First-principles data

Q: What does HISS give for oxygen vacancy in low-density amorphous InGaZnO4 (5.24 g/cm³) (Δμ = 0 relative to ½O2, E_F = CBM, sample 8 with 168 atoms) (remark: a learned potential made the glass; not checked against measurements)?
A: The E_f + E_m (lowest formation energy, long-range migration barrier), q = +2 is 5.16 eV.

Task: estimate the DD-PBE0 result for O vacancy in amorphous In–Zn–O with a cation ratio In:Zn of 1:1 (Δμ = 0 relative to ½O2, E_F = CBM, sample 4 with 162 atoms) (remark: a learned potential made the glass; not checked against measurements; the highest saddle's energy is only estimated).
Answer: E_f + E_m (lowest formation energy, long-range migration barrier), q = +2 3.36 eV

Task: estimate the DD-PBE0 result for H_i in a-In2O3 (Δμ = 0 relative to ½H2, E_F = CBM, sample 6 with 180 atoms) (remark: a learned potential made the glass; the activation energy is too high, to judge by measurements).
Answer: E_f + E_m (lowest formation energy, long-range migration barrier), q = +1 0.04 eV

Q: What does HSE06 give for H interstitial in amorphous In-Ga-O (In:Ga = 2:1) (Δμ = 0 relative to ½H2, E_F = CBM, sample 1 with 180 atoms) (remark: a learned potential made the glass; the activation energy is too high, to judge by measurements)?
A: The E_f + E_m (lowest formation energy, long-range migration barrier), q = +1 is 0.00 eV.

Q: What does r²SCAN give for O vacancy in amorphous Ga–Zn–O with a cation ratio Ga:Zn of 1:1 (Δμ = 0 relative to ½O2, E_F = CBM, sample 5 with 162 atoms) (remark: a learned potential made the glass; not checked against measurements; a lower path may be missing)?
A: The E_f + E_m (lowest formation energy, long-range migration barrier), q = +2 is 4.64 eV.